DFT results

When a Ta_{Zr}-N_{O} pair in m-ZrO2 (charge -1, spin 1/2, on the O site with 4 Zr at a mean 2.21 Å, about C1 symmetry, nucleus: Zr with 7 O at 2.05 to 2.29 Å, 3.48 Å from the atom with the most spin) is calculated with PBEsol on HSE06 geometries (remark: hardly checked against measurements for such a metal; the isotropic part is numerically unsure by about 3 MHz; the isotropic part lacks core polarization), the a_iso(⁹¹Zr) is -8.74 MHz.

When a vacancy of O next to a vacancy of Si in ZrSiO4 (I41/amd) (charge -1, spin 1/2, about C1 symmetry, nucleus: Zr with 8 O at 2.07 to 2.28 Å, 2.07 Å from the atom with the most spin) is calculated with r2SCAN on HSE06 geometries (remark: this charge is never the stable one; the isotropic part is numerically unsure by about 3 MHz; the isotropic part lacks core polarization; in a test radical the isotropic part was over 25% off the all-electron value), the a_iso(⁹¹Zr) is 2.49 MHz.